- isolated system of one neutral chlorine atom and one neutral tellurium atom, lowest-energy state found, zero impact parameter, as a function of c.m. collision energy: scalar-relativistic Hartree-Fock (remark: not checked against measurements) classical turning point at 1 eV 1.929 Å, classical turning point at 3 eV 1.830 Å, classical turning point at 10 eV 1.645 Å, classical turning point at 30 eV 1.420 Å, classical turning point at 100 eV 1.123 Å, classical turning point at 300 eV 0.840 Å
- Rh(CH2CHCH)_ads → Rh_ads + CH2CHCH_ads on rhodium (211): r²SCAN+rVV10//rev-vdW-DF2 (remark: the same calculation in rev-vdW-DF2 missed its lab check; the saddle has no imaginary mode on a rigid slab; the slab's lower magnetic state isn't used) intrinsic activation energy of the surface step, from the adsorbed reactant 0.41 eV
- polar dissociation of an isolated CH3CHFCH3 molecule by electron impact to isomerized CH3CHFCH2⁺ and H⁻, parent molecule: 2-fluoropropane: B2GP-PLYP-D3(BJ)//ωB97X-D3(BJ) (remark: not checked against measurements) thermochemical threshold E_th(0 K) 10.62 eV
- reaction MoH((CH3)3CN)2Cl* → Mo((CH3)3CN)2Cl* + H* on Mo(110): r²SCAN+rVV10//rev-vdW-DF2 (remark: the same calculation in rev-vdW-DF2 missed its lab check; a ligand is bound by another atom than usual) intrinsic activation energy of the surface step, from the adsorbed reactant 0.54 eV
- tetragonal rutile tin dioxide, point defect Mg(Sn), charge -1, spin 1/2, about Cs symmetry, nucleus: Sn with 6 O at 1.99 to 2.17 Å, 2.17 Å from the atom with the most spin: DD-PBE0 on HSE06 geometries N↑ − N↓ in the atom's Voronoi cell -0.006 electrons
- interstitial H in amorphous In-Ga oxide (In:Ga = 1:5): HSE06 + transition-state theory with r²SCAN prefactors (remark: a learned potential made the glass; the activation energy is too high, to judge by measurements) σ_Ea of the defect diffusion coefficient over samples, charge +1, 100 to 400 °C 0.15 eV
- AlN in the NaCl (B1) structure containing 8.33% zinc and 8.33% titanium on the metal sites, zero stress, one Al40Zn4Ti4N48 special quasirandom structure (SQS): r2SCAN (remark: the same calculation in HSE06 missed its lab check) calculated bandgap energy (counting any defect levels) 1.56 eV
- Si0.5Ge0.5(100), with OH on each dimer's Si and H on its Ge, on alternate sides of the row, after replacing 1.6 OH per nm² by F, surface area of 1.23 nm² per cell: r²SCAN+rVV10 (remark: from a provisional projection; one random arrangement of the alloy) mean F-Si ICOHP for added fluorine bonded to 1 Si -8.02 eV, mean BO(F–Si) by ICOBI, added F bonded to 1 Si 0.65
- amorphous indium-zinc oxide (1:3 In:Zn), hydroxyl's O at interstitial H (charge +1): r²SCAN with half a core hole (remark: such values missed their lab check; a learned potential made the glass; some sites include a lasting rearrangement of the glass) average defect-induced shift in the oxygen K-edge absorption onset over 15 sites, each referenced to the same atom without the defect 1.91 eV, minimum signed shift among 15 sites of the O K-edge NEXAFS onset from that of the same atom in the defect-free cell 1.06 eV, shift of the O K-edge absorption threshold with respect to the same atom in the absence of the defect, maximum across 15 sites 2.38 eV, spread (1 s.d.) of the X-ray absorption onset shift at the oxygen K edge among 15 sites 0.35 eV, O K-edge onset shift relative to the same atom without the defect, averaged over the 3 sites bonded to 1 In and 2 Zn 2.03 eV, shift of the onset of the O K-edge absorption (relative to the same atom without the defect, mean over the 9 sites where it's bonded to 3 Zn) 2.04 eV
- ligand exchange reaction [ZrF3(H2O)5]⁺ + F⁻ → [ZrF4(H2O)4] + H2O in water: DLPNO-CCSD(T)/CBS//B3LYP-D4 plus ωB97M-V/SMD solvation with no outer waters (remark: the same calculation in ωB97M-V/SMD missed its lab check; the method's mean absolute error on like measurements is 9.5 log units) log10 of the complex formation constant at 25 °C 23.7
- atomic I adsorbed on Ru/Si-terminated CsCl-type RuSi(110): r²SCAN+rVV10//rev-vdW-DF2 (remark: the same calculation in rev-vdW-DF2 missed its lab check) ΔE_ads (negative for stable adsorption) -2.78 eV, formation energy ΔE_f with respect to gaseous HI and H2 -1.69 eV
- wurtzite AlN with La on 25% of the cation sites, with the dopants confined to every second basal plane, stress-free, Al36La12N48 cell, single domain: LDA (remark: the same calculation in r2SCAN+rVV10 missed its lab check) piezoelectric strain coefficient d33 5.4 pm/V, piezoelectric strain coefficient d31 -2.8 pm/V, piezoelectric strain coefficient d15 -22.1 pm/V, effective piezoelectric coefficient d33,f of a clamped film along c 3.44 pm/V
- gas-phase reaction VO(OEt)3 → VO(OEt)2 + OEt: a collision-limit estimate on CCSD(T)//PBE0-D3(BJ) (remark: not checked against measurements) log10 of the upper limit to the high-pressure-limit rate constant (s⁻¹) at 200 °C -21.2, log10 of the upper limit to the high-pressure-limit rate constant (s⁻¹) at 300 °C -14.0, log10 of the upper limit to the high-pressure-limit rate constant (s⁻¹) at 400 °C -8.9
- CF3CHO/Ru(0001) adsorption system: rev-vdW-DF2 adsorption zero-point energy difference, adsorbed minus free state 0.03 eV, Bader charge on the adsorbate (net) -0.77 e, adsorbate-induced work function change, one adsorbate per 1.02 nm² 0.14 eV, ω_max of the adsorbate (harmonic) 2910 cm⁻¹
- the gas-phase dissociative ionization e⁻ + Ga(CH2SiMe3)Cl2 → Ga(CH2SiMe3)Cl⁺ + Cl + 2 e⁻: r²SCAN-D4//ωB97X-D3(BJ) (remark: not checked against measurements) thermochemical threshold E_th(0 K) 10.98 eV
- otherwise H-terminated 4H-SiC(000-1) with bilayer steps, reaction B(CH3)3(g) → B(CH3)2* + CH3* (dissociative adsorption) at two neighbouring atoms of a step's edge (bare Si and bare Si), A = 2.62 nm² per surface cell: ωB97M-V//r²SCAN+rVV10 (remark: r2SCAN+rVV10 missed its lab check on barriers; a spin crossing wasn't calculated) E_a (relative to the adsorbed state) 0.20 eV, reverse activation barrier E_a(rev) 1.71 eV
- orthorhombic Al3Ni (Pnma, No. 62), Ni–vacancy pair on the Al sublattice: RPBE + transition-state theory with r²SCAN vibrations (remark: the same calculation in r2SCAN missed its lab check on diffusion in compounds; its lowest form is Ni vacancy plus 2 × Ni on Al's site; a lower path may exist) log10(D_defect,b / cm² s⁻¹) at 300 °C -10.9
- low-density amorphous InGaZnO4 (5.24 g/cm³), metal atom (of those within 4 Å) whose 1s level changes most at interstitial H (charge +1): LAK on r²SCAN geometries (remark: such values missed their lab check, which had only other elements; a learned potential made the glass; some sites include a lasting rearrangement of the glass) mean absolute ¹¹⁵In NQCC (C_Q) for 6 sites occupied by In 225 MHz, lowest absolute value of C_Q(¹¹⁵In) across 6 sites occupied by indium 146 MHz, maximum magnitude of the ¹¹⁵In quadrupolar coupling constant C_Q over 6 In sites 253 MHz, ¹¹⁵In C_Q magnitude std. dev. (1σ, 6 In sites) 40 MHz
- PdIn (Pm-3m): r²SCAN+SOC (remark: not checked against measurements) G/A (ballistic) across (001) 0.832 ×10¹⁵ S/m², G/A (ballistic) across (110) 0.817 ×10¹⁵ S/m², G/A (ballistic) across (111) 0.846 ×10¹⁵ S/m², average Sharvin conductance per unit area over all plane orientations 0.828 ×10¹⁵ S/m²
- an isolated pair of neutral Cr and Rb atoms, lowest electronic state found, head-on collision, by centre-of-mass energy: scalar-relativistic PBE0 (remark: not checked against measurements) classical turning point at 1 eV 2.277 Å, classical turning point at 3 eV 1.977 Å, classical turning point at 10 eV 1.638 Å, classical turning point at 30 eV 1.346 Å, classical turning point at 100 eV 1.049 Å, classical turning point at 300 eV 0.808 Å
- [RuF3(OH)(H2O)2](aq), geometry: octahedral, multiplicity: 3: B3LYP-D4/C-PCM with 12 explicit outer waters d_avg(Ru–F) 1.930 Å, ⟨r(Ru–O_OH)⟩ 1.925 Å, average ruthenium–water bond length 2.046 Å, count of donated hydrogen bonds to outer-sphere water 4, number of hydrogen bonds accepted from outer-sphere water molecules 5
- hexagonal tantalum nitride (TaN) (P-6m2, No. 187), point defect B(i), another low-energy configuration, B with 3 neighboring N, 1.70 Å from the closest N site of the perfect crystal: r2SCAN minimum B-N distance 1.63 Å
- gas-phase electron-impact dissociative ionization SiH4 + e⁻ → H⁺ + SiH3 + 2e⁻: PBE0-D3(BJ)//ωB97X-D3(BJ) (remark: not checked against measurements) thermochemical threshold E_th(0 K) 17.34 eV
- polar orthorhombic (Pca21) ZrO2 with Ce on 6.25% of the cation sites, clamped to the polar phase's (111) plane at 0% biaxial strain, in its own lowest orientation, one quasi-random Zr30Ce2O64 cell: PBEsol (remark: not checked against measurements) shortest pseudocubic lattice parameter 5.081 Å, intermediate pseudocubic lattice parameter 5.102 Å, longest pseudocubic lattice constant 5.270 Å